First-principles data

[transition-state theory on HSE06-D3(BJ)//r2SCAN+rVV10] F-terminated amorphous SiO2 (4.1 F nm⁻²), reaction F* + aniline → NHPh* + HF, 1.45 nm² supercell, gas pressure 10 Pa (remark: r2SCAN+rVV10 missed its lab check on sticking probabilities; one patch of a glass that a learned potential made; the slab has a lower form): Arrhenius activation energy of the reaction from the adsorbed state at 250 °C = 1.40 eV, log10 of the rate constant from the adsorbed state in s⁻¹ at 250 °C = -1.7, log10 kr (reverse reaction, kr in s⁻¹) at 250 °C = 8.0, log10 of the reaction probability at 250 °C = -12.2
[transition-state theory on HSE06-D3(BJ)//r2SCAN+rVV10] amorphous Si3N4 surface with 4.3 NH2 nm⁻² and 4.3 NH nm⁻², reaction [C5H7O2]* + Mo(NMe2)4 → NMe2* + [C5H7O2]Mo(NMe2)3 (Mo(NMe2)4 = tetrakis(dimethylamido)molybdenum) at a full inhibitor layer of acetylacetone (enol) (bound by Hacac + NH2* → C5H7O2* + NH3; 3.4 per nm²), 1.16 nm² supercell, gas pressure 10 Pa (remark: not checked against measurements; from a constrained structure, not a true saddle; its edge-sharing tetrahedra may be unusually reactive; one patch of a glass that a learned potential made; the slab has a lower form; with estimated vibrations): Arrhenius activation energy of the reaction from the adsorbed state at 250 °C = 5.82 eV, log10 of the rate constant from the adsorbed state in s⁻¹ at 250 °C = -43.0, log10 of the reaction probability at 250 °C = -57.8